First-principles data

Task: estimate the collision-limit rate theory on PBE0-D3(BJ)//ωB97X-D3(BJ) result for the gas-phase conversion of ScCl₃ to ScBrCl₂ via protonolysis by HBr with release of HCl (remark: the same calculation in ωB97M-V missed its lab check on rates; no saddle was found, and the real rate may be far lower).
Answer: log10 of an upper limit on the rate constant (cm³ molecule⁻¹ s⁻¹) at 100 °C in the high-pressure limit -9.6, log10 of an upper limit on the rate constant (cm³ molecule⁻¹ s⁻¹) at 200 °C in the high-pressure limit -9.6, log10 of an upper limit on the rate constant (cm³ molecule⁻¹ s⁻¹) at 300 °C in the high-pressure limit -9.5 and log10 of an upper limit on the rate constant (cm³ molecule⁻¹ s⁻¹) at 400 °C in the high-pressure limit -9.5

Q: What does collision-limit rate theory on r2SCAN-D4//ωB97X-D3(BJ) give for the exchange reaction MoH(O)₂Br(g) + BH₃(g) → MoH₂(O)₂(g) + BH₂Br(g) (remark: not checked against measurements; no saddle was found, and the real rate may be far lower; the pair may be trapped as a complex)?
A: The log10 of an upper limit on the rate constant (cm³ molecule⁻¹ s⁻¹) at 100 °C in the high-pressure limit is -18.8, the log10 of an upper limit on the rate constant (cm³ molecule⁻¹ s⁻¹) at 200 °C in the high-pressure limit is -16.8, the log10 of an upper limit on the rate constant (cm³ molecule⁻¹ s⁻¹) at 300 °C in the high-pressure limit is -15.4 and the log10 of an upper limit on the rate constant (cm³ molecule⁻¹ s⁻¹) at 400 °C in the high-pressure limit is -14.4.

Task: estimate the collision-limit rate theory on r2SCAN-D4//ωB97X-D3(BJ) result for the gas-phase protolysis Cu(P(CH3)3)(acac) + HCOOH → Cu(P(CH3)3)(HCOO) + Hacac (Hacac: acetylacetone (enol), acac: acetylacetonate) (remark: the same calculation in ωB97M-V missed its lab check on rates; no saddle was found, and the real rate may be far lower).
Answer: log10 of an upper limit on the rate constant (cm³ molecule⁻¹ s⁻¹) at 100 °C in the high-pressure limit -10.2, log10 of an upper limit on the rate constant (cm³ molecule⁻¹ s⁻¹) at 200 °C in the high-pressure limit -9.9, log10 of an upper limit on the rate constant (cm³ molecule⁻¹ s⁻¹) at 300 °C in the high-pressure limit -9.7 and log10 of an upper limit on the rate constant (cm³ molecule⁻¹ s⁻¹) at 400 °C in the high-pressure limit -9.6

Q: What does collision-limit rate theory on r2SCAN-D4//ωB97X-D3(BJ) give for the gas-phase conversion of RhCl₃ to Rh(CH₃CH₂O)Cl₂ via protonolysis by CH₃CH₂OH with release of HCl (remark: the same calculation in ωB97M-V missed its lab check on rates; no saddle was found, and the real rate may be far lower; a ground state's spin is unsure)?
A: The log10 of an upper limit on the rate constant (cm³ molecule⁻¹ s⁻¹) at 100 °C in the high-pressure limit is -9.8, the log10 of an upper limit on the rate constant (cm³ molecule⁻¹ s⁻¹) at 200 °C in the high-pressure limit is -9.9, the log10 of an upper limit on the rate constant (cm³ molecule⁻¹ s⁻¹) at 300 °C in the high-pressure limit is -10.0 and the log10 of an upper limit on the rate constant (cm³ molecule⁻¹ s⁻¹) at 400 °C in the high-pressure limit is -10.0.

Q: What does collision-limit rate theory on CCSD(T)//ωB97X-D3(BJ) give for the gas-phase protolysis Hf(NH2)2I2 + NH3 → Hf(NH2)3I + HI (remark: the same calculation in ωB97M-V missed its lab check on rates; no saddle was found, and the real rate may be far lower; a second search found a slower path, over a saddle)?
A: The log10 of an upper limit on the rate constant (cm³ molecule⁻¹ s⁻¹) at 100 °C in the high-pressure limit is -20.7, the log10 of an upper limit on the rate constant (cm³ molecule⁻¹ s⁻¹) at 200 °C in the high-pressure limit is -18.3, the log10 of an upper limit on the rate constant (cm³ molecule⁻¹ s⁻¹) at 300 °C in the high-pressure limit is -16.6 and the log10 of an upper limit on the rate constant (cm³ molecule⁻¹ s⁻¹) at 400 °C in the high-pressure limit is -15.4.

Q: What does collision-limit rate theory on CCSD(T)//ωB97X-D3(BJ) give for the exchange reaction TaH₃Cl₂(g) + AlH₃(g) → TaH₄Cl(g) + AlH₂Cl(g) (remark: not checked against measurements; no saddle was found, and the real rate may be far lower; the pair may be trapped as a complex)?
A: The log10 of an upper limit on the rate constant (cm³ molecule⁻¹ s⁻¹) at 100 °C in the high-pressure limit is -15.8, the log10 of an upper limit on the rate constant (cm³ molecule⁻¹ s⁻¹) at 200 °C in the high-pressure limit is -14.2, the log10 of an upper limit on the rate constant (cm³ molecule⁻¹ s⁻¹) at 300 °C in the high-pressure limit is -13.1 and the log10 of an upper limit on the rate constant (cm³ molecule⁻¹ s⁻¹) at 400 °C in the high-pressure limit is -12.4.

Task: estimate the collision-limit rate theory on r2SCAN-D4//ωB97X-D3(BJ) result for the gas-phase ligand exchange Ni(CH2CHCH2)Cp + Al(N(CH3)2)3 → Ni(N(CH3)2)Cp + Al(CH2CHCH2)(N(CH3)2)2 (remark: not checked against measurements; no saddle was found, and the real rate may be far lower; one step's saddle wasn't found in DFT; needs a change of spin, so may be far slower).
Answer: log10 of the upper limit to the high-pressure rate constant (cm³ molecule⁻¹ s⁻¹) for the singlet pathway at 100 °C -26.7, log10 of the upper limit to the high-pressure rate constant (cm³ molecule⁻¹ s⁻¹) for the singlet pathway at 200 °C -22.5, log10 of the upper limit to the high-pressure rate constant (cm³ molecule⁻¹ s⁻¹) for the singlet pathway at 300 °C -19.8 and log10 of the upper limit to the high-pressure rate constant (cm³ molecule⁻¹ s⁻¹) for the singlet pathway at 400 °C -17.9

Q: What does collision-limit rate theory on r2SCAN-D4//ωB97X-D3(BJ) give for the gas-phase ligand exchange via proton transfer InCl₃ + (CH₃)₃CNH₂ → In((CH₃)₃CNH)Cl₂ + HCl (remark: the same calculation in ωB97M-V missed its lab check on rates; no saddle was found, and the real rate may be far lower; the pair may be trapped as a complex)?
A: The log10 of an upper limit on the rate constant (cm³ molecule⁻¹ s⁻¹) at 100 °C in the high-pressure limit is -21.8, the log10 of an upper limit on the rate constant (cm³ molecule⁻¹ s⁻¹) at 200 °C in the high-pressure limit is -19.4, the log10 of an upper limit on the rate constant (cm³ molecule⁻¹ s⁻¹) at 300 °C in the high-pressure limit is -17.8 and the log10 of an upper limit on the rate constant (cm³ molecule⁻¹ s⁻¹) at 400 °C in the high-pressure limit is -16.6.

Q: What does collision-limit rate theory on PBE0-D3(BJ)//ωB97X-D3(BJ) give for the gas-phase abstraction SiH(N(CH3)2)3 + Br → Si(N(CH3)2)3 + HBr (remark: no saddle was found, and the real rate may be far lower)?
A: The log10 of an upper limit on the rate constant (cm³ molecule⁻¹ s⁻¹) at 100 °C in the high-pressure limit is -9.9, the log10 of an upper limit on the rate constant (cm³ molecule⁻¹ s⁻¹) at 200 °C in the high-pressure limit is -9.6, the log10 of an upper limit on the rate constant (cm³ molecule⁻¹ s⁻¹) at 300 °C in the high-pressure limit is -9.5 and the log10 of an upper limit on the rate constant (cm³ molecule⁻¹ s⁻¹) at 400 °C in the high-pressure limit is -9.4.

Task: estimate the collision-limit rate theory on ωB97M-V//ωB97X-D3(BJ) result for gas-phase ZnCl₂ + (CH₃)₃CNH₂ ⟶ Zn((CH₃)₃CNH)Cl + HCl (remark: this method missed its lab check on rates; no saddle was found, and the real rate may be far lower).
Answer: log10 of an upper limit on the rate constant (cm³ molecule⁻¹ s⁻¹) at 100 °C in the high-pressure limit -23.4, log10 of an upper limit on the rate constant (cm³ molecule⁻¹ s⁻¹) at 200 °C in the high-pressure limit -20.4, log10 of an upper limit on the rate constant (cm³ molecule⁻¹ s⁻¹) at 300 °C in the high-pressure limit -18.4 and log10 of an upper limit on the rate constant (cm³ molecule⁻¹ s⁻¹) at 400 °C in the high-pressure limit -17.0

Task: estimate the collision-limit rate theory on CCSD(T)//ωB97X-D3(BJ) result for the gas-phase conversion of MoH(O)₂Br to MoH₂(O)₂ via protonolysis by H₂ with release of HBr (remark: the same calculation in ωB97M-V missed its lab check on rates; no saddle was found, and the real rate may be far lower).
Answer: log10 of an upper limit on the rate constant (cm³ molecule⁻¹ s⁻¹) at 100 °C in the high-pressure limit -29.4, log10 of an upper limit on the rate constant (cm³ molecule⁻¹ s⁻¹) at 200 °C in the high-pressure limit -25.0, log10 of an upper limit on the rate constant (cm³ molecule⁻¹ s⁻¹) at 300 °C in the high-pressure limit -22.2 and log10 of an upper limit on the rate constant (cm³ molecule⁻¹ s⁻¹) at 400 °C in the high-pressure limit -20.1

Task: estimate the collision-limit rate theory on r2SCAN-D4//ωB97X-D3(BJ) result for the gas-phase ligand exchange Ir(cod)Cp + AlCl3 → Ir(cod)Cl + AlCpCl2 (cod: 1,5-cyclooctadiene) (remark: not checked against measurements; no saddle was found, and the real rate may be far lower; one step's saddle wasn't found in DFT).
Answer: log10 of an upper limit on the rate constant (cm³ molecule⁻¹ s⁻¹) at 100 °C in the high-pressure limit -27.4, log10 of an upper limit on the rate constant (cm³ molecule⁻¹ s⁻¹) at 200 °C in the high-pressure limit -23.2, log10 of an upper limit on the rate constant (cm³ molecule⁻¹ s⁻¹) at 300 °C in the high-pressure limit -20.5 and log10 of an upper limit on the rate constant (cm³ molecule⁻¹ s⁻¹) at 400 °C in the high-pressure limit -18.6

Task: estimate the collision-limit rate theory on PW6B95-D3(BJ)//ωB97X-D3(BJ) result for the gas-phase ligand exchange NbI5 + Al(CH3)2Cl → NbClI4 + Al(CH3)2I (remark: not checked against measurements; no saddle was found, and the real rate may be far lower; one step's saddle wasn't found in DFT).
Answer: log10 of an upper limit on the rate constant (cm³ molecule⁻¹ s⁻¹) at 100 °C in the high-pressure limit -10.6, log10 of an upper limit on the rate constant (cm³ molecule⁻¹ s⁻¹) at 200 °C in the high-pressure limit -10.3, log10 of an upper limit on the rate constant (cm³ molecule⁻¹ s⁻¹) at 300 °C in the high-pressure limit -10.1 and log10 of an upper limit on the rate constant (cm³ molecule⁻¹ s⁻¹) at 400 °C in the high-pressure limit -10.0

Task: estimate the collision-limit rate theory on r2SCAN-D4//ωB97X-D3(BJ) result for the gas-phase conversion of SnCl₂ to Sn(CH₃CH₂O)Cl via protonolysis by CH₃CH₂OH with release of HCl (remark: the same calculation in ωB97M-V missed its lab check on rates; no saddle was found, and the real rate may be far lower).
Answer: log10 of an upper limit on the rate constant (cm³ molecule⁻¹ s⁻¹) at 100 °C in the high-pressure limit -17.0, log10 of an upper limit on the rate constant (cm³ molecule⁻¹ s⁻¹) at 200 °C in the high-pressure limit -15.6, log10 of an upper limit on the rate constant (cm³ molecule⁻¹ s⁻¹) at 300 °C in the high-pressure limit -14.7 and log10 of an upper limit on the rate constant (cm³ molecule⁻¹ s⁻¹) at 400 °C in the high-pressure limit -14.0

Task: estimate the collision-limit rate theory on ωB97M-V//ωB97X-D3(BJ) result for the gas-phase conversion of Al(OH)Cl₂ to Al(OH)₂Cl via protonolysis by H₂O with release of HCl (remark: this method missed its lab check on rates; no saddle was found, and the real rate may be far lower).
Answer: log10 of an upper limit on the rate constant (cm³ molecule⁻¹ s⁻¹) at 100 °C in the high-pressure limit -12.1, log10 of an upper limit on the rate constant (cm³ molecule⁻¹ s⁻¹) at 200 °C in the high-pressure limit -11.5, log10 of an upper limit on the rate constant (cm³ molecule⁻¹ s⁻¹) at 300 °C in the high-pressure limit -11.1 and log10 of an upper limit on the rate constant (cm³ molecule⁻¹ s⁻¹) at 400 °C in the high-pressure limit -10.8

Q: What does collision-limit rate theory on PBE0-D3(BJ)//ωB97X-D3(BJ) give for the gas-phase protolysis Ni(tmeda)ClF + HF → Ni(tmeda)F2 + HCl (tmeda: tetramethylethylenediamine) (remark: the same calculation in ωB97M-V missed its lab check on rates; no saddle was found, and the real rate may be far lower)?
A: The log10 of an upper limit on the rate constant (cm³ molecule⁻¹ s⁻¹) at 100 °C in the high-pressure limit is -18.2, the log10 of an upper limit on the rate constant (cm³ molecule⁻¹ s⁻¹) at 200 °C in the high-pressure limit is -16.3, the log10 of an upper limit on the rate constant (cm³ molecule⁻¹ s⁻¹) at 300 °C in the high-pressure limit is -15.0 and the log10 of an upper limit on the rate constant (cm³ molecule⁻¹ s⁻¹) at 400 °C in the high-pressure limit is -14.1.